Formula, Symmetry, System, Theory, Result
HfSTe, R3m, constrained to the MoSTe lattice, PBE+D3(BJ), single-crystal elastic constant C44 24.95 GPa
rock-salt yttrium bismuthide, -, -, PBEsol, single-crystal elastic constant C44 19.62 GPa; isotropic Poisson ratio (VRH) 0.270; polycrystalline P-wave velocity 3.557 km/s; transverse acoustic velocity vT in polycrystalline form 1.998 km/s; elastic Debye temperature θD 212.2 K
InAl2P2As, I-4m2, on the lattice of InGa2P2As, PET-OMat-S (machine-learned potential), single-crystal elastic constant C44 49.52 GPa
Mn2NCl, P-4m2, -, MACE-MPA-0 (machine-learned potential), single-crystal elastic constant C44 8.56 GPa; isotropic Poisson ratio (VRH) 0.364; polycrystalline P-wave velocity 4.697 km/s; transverse acoustic velocity vT in polycrystalline form 2.173 km/s; elastic Debye temperature θD 295.4 K